DFT results

Crystal; Space group; Functional; Result; measured
NaLi₂N₂H₃; Pm; r²SCAN; electron effective mass m* 0.49 m₀; -
VMgSrF₆; P-31c; r²SCAN+U; heat of formation -3.7 eV atom⁻¹; -
Hf; Cmcm; r²SCAN; "N(EF) with SOC 0.94 per eV per atom; atomization energy per atom with SOC 5.97 eV atom⁻¹"; Hf (P63/mmc): cohesive energy = 6.35 eV per atom (0 K)
Sn₂Ni₂TiSc; R3m; r²SCAN; "reflectance at a wavelength of 450 nm 48 %; reflectance at a wavelength of 550 nm 49 %; reflectance at a wavelength of 633 nm 51 %; reflectance at a wavelength of 650 nm 52 %"; -
hexagonal close-packed Eu; -; r²SCAN; "electric field gradient Vzz at Eu 1.88 ×10²¹ V/m²; EFG asymmetry parameter η at the Eu site 0.02; magnitude of the Eu quadrupole coupling constant 41.1 MHz; highest-frequency Eu NQR line 12.3 MHz"; -
Hf₂MnLi₂Se₆; C2/m; r²SCAN; calculated band gap 1.1 eV; -
Rb6IBr2Cl3; C2/m; r²SCAN+rVV10; "electron mass 25° off the [10−1] direction 0.40 m₀; electron effective mass perpendicular to that direction 0.41 m₀"; -
Ta₂Rb₃NCl₁₀; I4/mmm; r²SCAN+rVV10; "energy above the convex hull 0.0 meV atom⁻¹; cohesive energy of the solid 4.26 eV atom⁻¹; calculated density 3.65 g/cm³; DFT+SOC formation energy -1.943 eV atom⁻¹"; -
IrAsP; P21; r²SCAN; E(VB) − E(VB−1) 0.00 eV; -
Sc2FeCu; P4/mmm; r²SCAN; "small-sphere absorption in water over the 400–700 nm range 22 μm²/μm³; small-sphere absorption in water over the 700–1350 nm range 7.4 μm²/μm³"; -
Ba2MgAu4Ge3; P-4m2; r²SCAN; "occupation n_5p per Ba atom 6.0; centre of gravity of the occupied Ba 5p states with respect to the Fermi energy -13.53 eV; occupation n_5d per Au atom 9.7; centre of gravity of the occupied Au 5d states with respect to the Fermi energy -4.92 eV; occupation n_4s per Ge atom 1.7; centre of gravity of the occupied Ge 4s states with respect to the Fermi energy -8.39 eV"; -
Cu₃MgSc₂; P-3m1; r²SCAN; "average Bader volume per Sc atom 11.4 Å3; average Bader volume per Mg atom 6.0 Å3; average Bader volume per Cu atom 23.1 Å3"; -